Formula; Space group; Case; Theory; Result
LaCuAlSi2; I-4m2; -; LDA+SOC; density of states within about 0.2 eV of the Fermi energy 0.427 states/eV per atom
Fe3SnAl2; P4/mmm; -; HSE06 hybrid DFT; "density of states within about 0.2 eV of the Fermi energy 0.269 states/eV per atom; spin polarization near the Fermi level 15.61 %; maximum spin magnetic moment on a single atom 2.893 μB"
ZrRu2Si2; I4/mmm; on the lattice of ZrNi2Si2; OFR2; density of states within about 0.2 eV of the Fermi energy 0.640 states/eV per atom
Zr3Zn; Pmmm; -; r2SCAN-L; density of states within about 0.2 eV of the Fermi energy 1.136 states/eV per atom
Ru3Ga; Fm-3m; on the lattice of Fe3Ga; r2SCAN meta-GGA; "density of states within about 0.2 eV of the Fermi energy 1.105 states/eV per atom; average Fermi velocity 2.193 10⁵ m/s"
TaNbCN; P-3m1; on the lattice of TaMoCN; DFT (PBEsol); density of states within about 0.2 eV of the Fermi energy 0.493 states/eV per atom
CaLaAg2As2; P-3m1; -; WC; density of states within about 0.2 eV of the Fermi energy 0.370 states/eV per atom
SnSiP2; I-42d; on the lattice of ZnSiP2; DFT (PBEsol); density of states within about 0.2 eV of the Fermi energy 0.577 states/eV per atom